r2SCAN molecular dynamics predicts that one impact of a neutral 50 eV Ar atom on bare (111) face of Cu (incident along the normal, on a line that passes 0.71 Å from Cu at the top and 1.90 Å from Cu at the top, slab at 0 K) (remark: one trajectory, not a mean) has a kinetic energy of the atoms remaining in or on the target in the last MD frame (185 fs) of 12.74 eV, a ΔPE at the last time step (185 fs) of 19.43 eV and an E_diss (damping into the surrounding solid, end of the 185 fs run) of 12.90 eV. r2SCAN molecular dynamics gives one impact of a neutral 4 eV Xe atom on bare (111) face of Pt (45° off-normal incidence, aimed along a line 1.34 Å from one top-layer Pt atom and 1.03 Å from another, substrate temperature 0 K) (remark: one trajectory, not a mean) a kinetic energy of the atoms remaining in or on the target in the last MD frame (484 fs) of 0.48 eV, a ΔPE at the last time step (484 fs) of 0.88 eV and an E_diss (damping into the surrounding solid, end of the 484 fs run) of 0.54 eV. r2SCAN molecular dynamics gives one impact of a neutral 8 eV He atom on bare (100) face of W (incident along the normal, on a line that passes 1.19 Å from W at the top and 1.11 Å from W 1.5 Å below the top, slab at 0 K) (remark: one trajectory, not a mean) a kinetic energy of the atoms remaining in or on the target in the last MD frame (127 fs) of 0.18 eV, a ΔPE at the last time step (127 fs) of 0.24 eV and an E_diss (damping into the surrounding solid, end of the 127 fs run) of 0.05 eV. r2SCAN molecular dynamics gives one impact of a neutral 25 eV Ar atom on initially clean Si(100)-p(2×2) buckled-dimer surface with F at a coverage of 13.5 × 10¹⁴ cm⁻² (incident along the normal, on a line that passes 0.72 Å from F 1.0 Å above the top and 1.81 Å from Si 0.2 Å below the top, slab at 0 K) (remark: one trajectory, not a mean) a kinetic energy of the atoms remaining in or on the target in the last MD frame (336 fs) of 6.93 eV, a ΔPE at the last time step (336 fs) of 11.96 eV and an E_diss (damping into the surrounding solid, end of the 336 fs run) of 5.30 eV. r2SCAN molecular dynamics gives one impact of a neutral 25 eV Ar atom on fluorinated monoclinic HfO2(-111) at a coverage of 18.3 F nm⁻² (incident along the normal, aimed at a point 0.1 Å from the middle of the widest gap between the top atoms, on a line that passes 1.73 Å from F 1.0 Å above the top and 1.85 Å from F 0.3 Å above the top, slab at 0 K) (remark: one trajectory, not a mean) a kinetic energy of the atoms remaining in or on the target in the last MD frame (181 fs) of 7.39 eV, a ΔPE at the last time step (181 fs) of 7.61 eV and an E_diss (damping into the surrounding solid, end of the 181 fs run) of 2.16 eV. r2SCAN molecular dynamics predicts that one impact of a neutral 25 eV Ar atom on rearranged form of amorphous SiO2 with F (incident along the normal, aimed at a point 0.1 Å from the middle of the widest gap between the top atoms, on a line that passes 1.84 Å from F 0.5 Å below the top and 1.56 Å from O 1.2 Å below the top, slab at 0 K) (remark: the total energy wasn't well conserved; one trajectory, not a mean; a learned potential made the glass) has a kinetic energy of the atoms remaining in or on the target in the last MD frame (554 fs) of 4.15 eV, a ΔPE at the last time step (554 fs) of 8.38 eV and an E_diss (damping into the surrounding solid, end of the 554 fs run) of 13.15 eV.